Calculated properties

According to PBEsol at r2SCAN's lattice, interstitial Si in zinc-blende SiGe in F-43m (an ordered alloy, charge 0, C1 symmetry) has a mean distance from Si to 3 Si neighbours (for the defect's Si, 64-site cell, one k-point) of 2.369 Å.

According to RPBE at r2SCAN's lattice, the Bi-Si pair (Bi_Si–Siᵢ) in silicon (Cs-symmetric defect, net charge +1) has a mean distance from Si to 3 Si neighbours (for the defect's Si, 64-site cell, one k-point) of 2.484 Å.